Calculated properties

C2 Hf1 Si1 (#186) was studied in PET-MAD-S 1.6 (machine-learned potential), where its lowest q = 0 optical phonon frequency ν_opt (minus sign if imaginary) equals 63.27 cm-1.
Within PET-OMat-S (machine-learned potential), V2CrTa3C6 (C2/m) is found to have a lowest q = 0 optical phonon frequency ν_opt (minus sign if imaginary) of 99.07 cm-1.
Within GGA-PBE, AlBN2 (P3m1) (+1.2% uniaxial strain along [0001]) is found to have a lowest q = 0 optical phonon frequency ν_opt (minus sign if imaginary) of 305.4 cm-1.
cuprite Cu2O was studied in r²SCAN, where its lowest q = 0 optical phonon frequency ν_opt (minus sign if imaginary) equals 72.05 cm-1.
Within PET-MAD-S 1.6 (machine-learned potential), Ge3 Sn1 (#156) ([1-100]–[11-20] shear strain: +4.5%) is found to have a lowest q = 0 optical phonon frequency ν_opt (minus sign if imaginary) of 39.40 cm-1.
Co9 Mo1 Ta1 Ti1 (#99) was studied in SevenNet-0 (machine-learned potential), where its lowest q = 0 optical phonon frequency ν_opt (minus sign if imaginary) equals 78.91 cm-1.
Na2 Pt1 (#194) ((10-10)-plane biaxial strain: +0.5%) was studied in GGA-PBE, where its lowest q = 0 optical phonon frequency ν_opt (minus sign if imaginary) equals -29.91 cm-1.
Hf1 N6 Ru2 Zr3 (#164) was studied in MACE-MPA-0 (machine-learned potential), where its lowest q = 0 optical phonon frequency ν_opt (minus sign if imaginary) equals 45.66 cm-1.
Within Stillinger-Weber (force field), an ultrathin sheet of Te2 W1 (under an in-plane biaxial strain of +1.6%) is found to have a lowest q = 0 optical phonon frequency ν_opt (minus sign if imaginary) of 111.3 cm-1.
Ag1 Na3 O2 (#166) was studied in PBE+U+D3(BJ), where its lowest q = 0 optical phonon frequency ν_opt (minus sign if imaginary) equals -81.83 cm-1.
Within vdW-DF-cx, Al1 In2 N3 (#164) is found to have a lowest q = 0 optical phonon frequency ν_opt (minus sign if imaginary) of 114.1 cm-1.
Within MACE-MPA-0 (machine-learned potential), CsGaOTe (Pmm2) is found to have a lowest q = 0 optical phonon frequency ν_opt (minus sign if imaginary) of 22.11 cm-1.
Ge1 Pb1 Sn2 (#25) was studied in SevenNet-0 (machine-learned potential), where its lowest q = 0 optical phonon frequency ν_opt (minus sign if imaginary) equals 32.96 cm-1.
In experiments on B6 P1 (R-3m) at ambient pressure, the refractive index is 2.8 (at 589 nm, in the basal plane, 300 K). B6 P1 (#166) (P = 1.5 GPa) was studied in GGA-PBE, where its lowest q = 0 optical phonon frequency ν_opt (minus sign if imaginary) equals 328.9 cm-1, its one-third of the trace of the high-frequency dielectric tensor equals 7.535, its zero-frequency electronic refractive index (directional average) equals 2.745 and its Δn (ne − no) equals -0.002.
Li2 Nb1 O6 Ta1 (#148) was studied in MACE-MPA-0 (machine-learned potential), where its lowest q = 0 optical phonon frequency ν_opt (minus sign if imaginary) equals -115.9 cm-1.
Within GGA-PBEsol, Cd3 S3 Se2 Zn2 (#8) is found to have a lowest q = 0 optical phonon frequency ν_opt (minus sign if imaginary) of 40.21 cm-1.
Mg1 O4 Zn3 (#25) was studied in BLYP, where its lowest q = 0 optical phonon frequency ν_opt (minus sign if imaginary) equals 99.58 cm-1.
Al5 As6 In1 (#25) was studied in GFN1-xTB (tight binding), where its lowest q = 0 optical phonon frequency ν_opt (minus sign if imaginary) equals -26.19 cm-1.
Within MACE-MPA-0 (machine-learned potential), Cd4 Mg1 Te5 (#44) is found to have a lowest q = 0 optical phonon frequency ν_opt (minus sign if imaginary) of 27.42 cm-1.
Ag1 Au1 Ba2 Sb2 (#187) was studied in MACE-MPA-0 (machine-learned potential), where its lowest q = 0 optical phonon frequency ν_opt (minus sign if imaginary) equals 47.60 cm-1.
Within GGA-PBE, Ga1 In2 N4 Sc1 (#8) is found to have a lowest q = 0 optical phonon frequency ν_opt (minus sign if imaginary) of 91.31 cm-1.
Al2 In1 N3 (#119) was studied in GGA-PBEsol, where its lowest q = 0 optical phonon frequency ν_opt (minus sign if imaginary) equals 156.6 cm-1.
gray As (-2.4% [1-100] uniaxial strain) was studied in PBE+D4, where its lowest q = 0 optical phonon frequency ν_opt (minus sign if imaginary) equals 158.2 cm-1.
Within r²SCAN, Hf2 O8 Ti1 Zr1 (#21) ((001)-plane biaxial strain: +1%) is found to have a lowest q = 0 optical phonon frequency ν_opt (minus sign if imaginary) of 102.2 cm-1.